DFT results

[optB86b-vdW on r²SCAN geometries] hafnium diboride (HfB2) (space group P6/mmm), Zn diffusing by the vacancy mechanism, Hf-site substitutional–vacancy pair, vacancy also on the Hf site (remark: the same calculation in r2SCAN missed its lab check; may not be converged with the cell's size; an upper bound): Q at fixed vacancy concentration = 5.02 eV
[r²SCAN] titanium disilicide (TiSi2) (space group Fddd), Ca diffusing by the vacancy mechanism, replacing silicon, with a silicon-site vacancy as its partner, axes labelled in order of increasing length a, b, c (remark: this method missed its lab check): Q at fixed vacancy concentration = 0.32 eV
[PBEsol on r²SCAN geometries] TaN (space group P-62m), Mo migration by the vacancy mechanism, on Ta's site, paired with a vacancy of Ta (remark: the same calculation in r2SCAN missed its lab check; may not be converged with the cell's size): Q at fixed vacancy concentration = 4.05 eV
[optB86b-vdW on r²SCAN geometries] vanadium aluminum carbide (V2AlC) (space group P6_3/mmc), Pd diffusing by the vacancy mechanism, Al-site substitutional–vacancy pair, vacancy also on the Al site (remark: the same calculation in r2SCAN missed its lab check): Q at fixed vacancy concentration = 0.95 eV
[RPBE on r²SCAN geometries] Ta2N (space group P-31m), Hf migration by the vacancy mechanism, on Ta's site, paired with a vacancy of Ta (remark: the same calculation in r2SCAN missed its lab check): Q at fixed vacancy concentration = 3.47 eV
[PBEsol on r²SCAN geometries] rhodium aluminide (RhAl) (space group Pm-3m), Cu diffusing by the vacancy mechanism, Rh-site substitutional–vacancy pair, vacancy also on the Rh site (remark: the same calculation in r2SCAN missed its lab check; an upper bound): Q at fixed vacancy concentration = 3.39 eV
[PBEsol on r²SCAN geometries] Ti2AlC (space group P63/mmc), Be migration by the vacancy mechanism, on Al's site, paired with a vacancy of Al (remark: the same calculation in r2SCAN missed its lab check): Q at fixed vacancy concentration = 0.83 eV
[RPBE on r²SCAN geometries] tungsten carbide (WC) (space group P-6m2), Pt diffusing by the vacancy mechanism, W-site substitutional–vacancy pair, vacancy also on the W site (remark: the same calculation in r2SCAN missed its lab check): Q at fixed vacancy concentration = 3.06 eV
[RPBE on r²SCAN geometries] OsAl (space group Pm-3m), Au diffusing by the vacancy mechanism, Os-site substitutional–vacancy pair, vacancy also on the Os site (remark: the same calculation in r2SCAN missed its lab check; an upper bound): Q at fixed vacancy concentration = 2.70 eV
[r²SCAN] niobium(IV) carbide (NbC) (space group Fm-3m), Ga diffusing by the vacancy mechanism, Nb-site substitutional–vacancy pair, vacancy also on the Nb site (remark: this method missed its lab check): Q at fixed vacancy concentration = 4.19 eV
[RPBE on r²SCAN geometries] molybdenum phosphide (MoP) (space group P-6m2), Fe diffusing by the vacancy mechanism, P-site substitutional–vacancy pair, vacancy also on the P site (remark: the same calculation in r2SCAN missed its lab check; an upper bound): Q at fixed vacancy concentration = 1.71 eV
[PBEsol on r²SCAN geometries] IrAl (space group Pm-3m), Ti diffusing by the vacancy mechanism, Ir-site substitutional–vacancy pair, vacancy also on the Ir site (remark: the same calculation in r2SCAN missed its lab check; an upper bound): Q at fixed vacancy concentration = 4.75 eV